DFT results

crystal, case, method, remark, core-level Zn 2p3/2 binding-energy shift (relative to the substrate's own line) [eV]
OH-terminated amorphous InGaZnO₄ (6.9 OH nm⁻²), "surface Zn atom (bonded to 3 O, and to Cl of the adsorbate; 0.6 Å below the adsorbate-free surface's top heavy atom) beside intact adsorbed ZnCl2, surface coverage 0.86 nm⁻²", HSE06 ΔSCF on r2SCAN+rVV10 geometries, "its lab check passed, but had no case like this; one small patch, and a learned potential made the glass; the surface is metastable, as it has a lower form; a bond of the surface opens", 0.71
"(0001)-oriented wurtzite-phase ZnO, surface-hydroxylated to 5.6 bridging OH groups/nm²", "surface Zn atom (bonded to 4 O; 1.2 Å below the adsorbate-free surface's top heavy atom; one of 3 alike) beside the adsorbed product of the step O-H* + GaEt3 → O-GaEt2* + C2H6, surface coverage 0.92 nm⁻²", PBEsol ΔSCF on r2SCAN+rVV10 geometries, "its lab check passed, but had no case like this; the slab has an unscreened polarization field; the slab's own field lowers the top's lines by roughly 0.2 eV against the substrate's; the product may have lower forms", 0.48